Simulation summary

oxygen vacancy near the a-HfO2/a-In3GaZn2O8 interface (at a depth of 0.1 Å in amorphous HfO2 from interface 1, with 2 Hf and 1 Zn nearest neighbors) was studied in HSE06 (remark: one site in one model; one charge is only metastable; not converged with the cell's size; a lower structure may be missing; this method missed its lab check), where its E(+2/0) − EV, with EV of amorphous In3GaZn2O8 equals 3.38 eV, its trap depth below the conduction band of amorphous In3GaZn2O8, +2/0 transition equals -1.12 eV, its E(+2/0) − EV, with EV of amorphous HfO2 equals 3.80 eV and its trap depth below the conduction band of amorphous HfO2, +2/0 transition equals 1.76 eV.
Within r2SCAN, aluminum substituting for indium together with added hydrogen near the amorphous Al2O3/amorphous In3GaZn2O8 interface (0.1 Å from interface 1 on the amorphous Al2O3 side) (remark: one site in one model; one charge is only metastable; the glass itself may hold the carrier; includes a wider rearrangement of the stack; its depth differs with its charge; the same calculation in HSE06 missed its lab check) is found to have an E(+3/+1) − EV, with EV of amorphous In3GaZn2O8 of -0.24 eV and an E(+2/+1) − EV, with EV of amorphous In3GaZn2O8 of -0.45 eV.